Simulation summary

the reaction Ta(CH3)2(NH)Cl* → Ta(CH3)2Cl* + NH* on N-terminated ε-TaN(10-11); rev-vdW-DF2 (remark: this method missed its lab check); activation barrier from the adsorbed reactant 0.75 eV
dissociation of adsorbed CCCH₂O into adsorbed CCCHO and H on Ir(100); r2SCAN+rVV10//rev-vdW-DF2 (remark: the same calculation in rev-vdW-DF2 missed its lab check); activation barrier from the adsorbed reactant 0.89 eV
decomposition of SiH₃CH₃* to CH₃* + SiH₃* on t-MoSi₂(112) with Si termination and a precoverage of 5.6 I/nm², supercell area of 1.24 nm²; r2SCAN+rVV10//rev-vdW-DF2 (remark: the same calculation in rev-vdW-DF2 missed its lab check on clean surfaces' barriers; the surface itself rearranges; the barrier may be far too high, as the path may not begin at the reactant's lowest pose; the layer rearranges into a higher form than its reference, and a lower one may exist; the search may have missed a lower arrangement of the layer); activation barrier from the adsorbed reactant 2.27 eV; reverse activation barrier from the separately adsorbed products 2.02 eV
SiH₂I₂* → SiHI₂* + H* step on a CoSi(100) slab with Co/Si termination and 0.6 iPr-dad per nm² already adsorbed, 1.56 nm² cell, iPr-dad: 1,4-diisopropyl-1,4-diazabutadiene; r2SCAN+rVV10//rev-vdW-DF2 (remark: the same calculation in rev-vdW-DF2 missed its lab check on clean surfaces' barriers; an adsorbed state may be short-lived; it may split as it lands; the slab's lower magnetic state isn't used); activation barrier from the adsorbed reactant 0.25 eV
the reaction CH3CNC(CH2)CH2* → CH3CNC(CH)CH2* + H* on Al/Cu-terminated θ-CuAl2(101); optB88-vdW//rev-vdW-DF2 (remark: the same calculation in rev-vdW-DF2 missed its lab check; the surface itself rearranges); activation barrier from the adsorbed reactant 1.55 eV
reaction AlH2(hfac)* → AlH(hfac)* + H* on Al/Cu-terminated η2-CuAl(001) (axes b < c < a), hfac: hexafluoroacetylacetonate; rev-vdW-DF2 (remark: this method missed its lab check); activation barrier from the adsorbed reactant 0.61 eV; energy of the transition state relative to the gas-phase reactant -2.77 eV
surface reaction cyclo[CH(SiH₃)CHCHCHCH]* → cyclo[CH(SiH₂)CHCHCHCH]* + H* over the Si-terminated (210) facet of HfSi (axes b < c < a); optB88-vdW//rev-vdW-DF2 (remark: the same calculation in rev-vdW-DF2 missed its lab check; the saddle has no imaginary mode on a rigid slab); activation barrier from the adsorbed reactant 0.32 eV; energy of the transition state relative to the gas-phase reactant -1.56 eV
O₂(ads) → 2 O(ads) on the Ru(10-15) surface with a preadsorbed Me-amd coverage of 2.4 nm⁻², 1.69 nm² cell, Me-amd: N,N'-dimethylacetamidinate; optB88-vdW//rev-vdW-DF2 (remark: the same calculation in rev-vdW-DF2 missed its lab check on clean surfaces' barriers; an adsorbed state may be short-lived; it may split as it lands); activation barrier from the adsorbed reactant 0.00 eV
reaction Sc(MeCp)3* → Sc(cyclo[C(CH2)CHCHCHCH])(MeCp)2* + H* on Al/Sc-terminated Al3Sc(111) precovered with 3.4 C2H5 per nm², supercell area of 2.03 nm²; RPBE//rev-vdW-DF2 (remark: the surface itself rearranges; the layer rearranges into a higher form than its reference, and a lower one may exist; the reactant is unbound in this method, so this means little); activation barrier from the adsorbed reactant 1.39 eV
reaction MoCp(NO)* → Mo(NO)* + (Cp)* on Mo(111); RPBE//rev-vdW-DF2; activation barrier from the adsorbed reactant 0.70 eV
Al(CH₃)₂Br* → Al(CH₃)₂* + Br* on the Al-terminated D0₂₃ ZrAl₃(110) surface; rev-vdW-DF2 (remark: this method missed its lab check); activation barrier from the adsorbed reactant 0.04 eV; energy of the transition state relative to the gas-phase reactant -1.48 eV
the reaction Ru(CO)4* → Ru(CO)3* + CO* on Al/Ru-terminated RuAl(110); optB88-vdW//rev-vdW-DF2 (remark: the same calculation in rev-vdW-DF2 missed its lab check; a bond is so stretched that an adsorbate may be little more than its pieces; a ligand is bound by another atom than usual; the barrier may be far too high, as the path may not begin at the reactant's lowest pose; it probably has a faster way to split; the saddle is mainly another motion than the bond's breaking; further bonds break past the saddle); activation barrier from the adsorbed reactant 0.48 eV